According to DFT (PBEsol), rhombohedral HfNbCN in R3m, No. 160 has a lattice constant a of 3.166 Å and a lattice constant c of 15.58 Å. At the DFT-LDA level, an atomically thin sheet of monoclinic BiSb3Se2Te4 in Cm, No. 8 (number of layers: 2) shows an ionization potential of 5.08 eV. According to AM05, LaY3N4 in Pm-3m has a volume of 15.3 Å³/atom. At the PBE+D3 level, monoclinic InGa2Al2As5(010) in Cm, No. 8 (film thickness 6.2 Å) shows an ionization potential of 5.15 eV. According to DFT-LDA, tetragonal Ba2SrCaSn4O12 in I4/mmm, No. 139 has a volume of 13.3 Å³/atom. At the DFT (PBE) level, tetragonal RuNiSi4 in P4/mmm, No. 123 shows a lattice constant a of 3.881 Å, a lattice constant c of 5.679 Å, a density of 5.282 g/cm³, a mean distance to the nearest neighbour of 2.375 Å and a shortest distance between two atoms of 2.360 Å. According to DFT-LDA, monoclinic CdMg2Zn2Te5 in Pm, No. 6 (remark: doubtful: it includes the strain energy of another functional's geometry) has an energy of mixing from CdZn4Te5 and CdMg4Te5 in the Cm structure of 12.72 meV/atom. At the MACE-MPA-0 (machine-learned potential) level, thortveitite-type manganese(II) pyrovanadate (remark: not the ground state) shows a shear modulus (Hill average) of 31.49 GPa, a Young's modulus (Hill average) of 85.74 GPa, a Poisson's ratio (Hill average) of 0.361, a longitudinal speed of sound in a polycrystal of 6.332 km/s, a transverse speed of sound in a polycrystal of 2.950 km/s and an elastic Debye temperature of 415.3 K. According to PET-OMat-S+D3(BJ) (machine-learned potential), a neutral aluminum monovacancy in cubic GaAl3N4 in P-43m, No. 215 (32-atom cell, chemical potentials of the pure elements) has a formation energy of 9.76 eV. At the PBE+D3(BJ) level, trigonal In2BPSb2(11-20) in P3m1, No. 156 (film thickness 6.3 Å) shows a calculated band gap of 0.00 eV. According to SCAN, rhombohedral BiGaCS in R3m, No. 160 has a calculated smallest direct gap of 1.507 eV. At the DFT (PBE) level, quartz-type germanium oxide(0001) (film thickness 9.6 Å) shows an ionization potential of 8.25 eV. According to DFT (PBEsol), orthorhombic PdPt5Ge3(010) in Amm2, No. 38 (film thickness 5.8 Å) has a mean distance to the nearest neighbour of 2.466 Å, a distance between the film's outermost nuclei of 4.068 Å and a shortest distance between two atoms of 2.447 Å. According to DFT (PBEsol), orthorhombic Lu2YN3(010) in Immm, No. 71 (film thickness 7.2 Å) has an electron affinity of 2.87 eV. At the r2SCAN meta-GGA level, tetragonal CoCu2(001) in I4/mmm, No. 139 (film thickness 22.0 Å) (remark: doubtful: it includes the strain energy of another functional's geometry) shows a surface energy of 1.75 J/m2. According to DFT (PBE), the (100) face of stishovite (silicon dioxide) (film thickness 6.4 Å) has a surface energy of 0.95 J/m2. When SiO2 (phase not stated) is measured, the mean surface energy is 0.287 J/m². At the MACE-MPA-0+D3(BJ) (machine-learned potential) level, As substituting for Te in InTe in P63/mmc (1 in 16) shows a substitution energy of 0.78 eV. At the optB86b-vdW level, cubic ZnCuAl4O8 in F-43m, No. 216 shows a magnetic moment of 0.07 μB/atom. At the r2SCAN meta-GGA level, monoclinic AlGa4Sb5 in Cm, No. 8 shows a calculated band gap of 0.56 eV. Experimentally, Al0.2Ga0.8Sb (alloy, F-43m) has a band gap of 0.94 eV (300 K, cast ingot, p-type 8.6e17 to 2.8e18 cm-3, optical). According to SevenNet-l3i5 (machine-learned potential), tetragonal KFe2As2(101) in I4/mmm, No. 139 (film thickness 3.6 Å) has a surface energy of 1.05 J/m2. At the optB88-vdW level, WMo2TaN4 in P-6m2 shows a density of states within about 0.4 eV of the Fermi level of 0.338 states/eV per atom. According to GFN1-xTB (tight binding), a neutral Sn-on-Si antisite (site 9 of 9) in SnSi9 in Cm (30-atom cell) has a calculated gap between filled and empty levels of 0.111 eV. According to SCAN, neutral lithium in an interstitial position in wurtzite magnesium telluride in P6_3mc, No. 186 (36-atom supercell) (remark: doubtful: the moment doesn't fit the electron count, so bands are partly filled on this k-mesh) has a net spin moment of the cell of 0.750 μB and a largest spin moment on one atom of 0.056 μB. According to HSE06 hybrid DFT, rhombohedral Pb2SSe(11-20) in R-3m, No. 166 (film thickness 8.6 Å) has an electron affinity of 3.23 eV. At the DFT (PBEsol) level, rhombohedral Cd2SSe(11-20) in R-3m, No. 166 (film thickness 3.9 Å) shows a mean distance to the nearest neighbour of 2.512 Å, a distance between the film's outermost nuclei of 2.480 Å and a shortest distance between two atoms of 2.486 Å. At the DFT (PBE) level, a neutral C vacancy (4-fold site) in PbSi4C5 in I-4 (30-atom cell) shows a net spin moment of the cell of 1.999 μB and a largest spin moment on one atom of 0.123 μB. According to MACE-MPA-0 (machine-learned potential), monoclinic PtNiGeSi(010) in P2_1/m, No. 11 (film thickness 7.2 Å) has a surface energy of 1.32 J/m2. According to DFT (PBEsol), Zn10S6TeSe3 in P1 has an electron effective mass of 0.13 m_e. At the DFT (PBE) level, a slab cut parallel to the (11-20) plane of tantalum monocarbide (approximately 8 Å thick, with Nb on the outermost Ta sites) shows a mean distance to the nearest neighbour of 2.155 Å, a height between the outermost atoms of 5.896 Å and a distance from a replaced site to the nearest atom of the rest of the film of 2.043 Å. At the DFT-LDA level, a neutral tellurium interstitial in monoclinic arsenic(III) telluride in C2/m, No. 12 (30-atom host supercell, Te-rich regime) (remark: doubtful: it includes the strain energy of another functional's geometry) shows a formation energy of 2.08 eV. According to DFT (PBEsol), rhombohedral iron palladium(11-20) in R-3m, No. 166 (film thickness 4.0 Å) has a work function of 4.65 eV. According to r2SCAN meta-GGA, Al3InSb3N in R3m has a volume of 24.5 Å³/atom.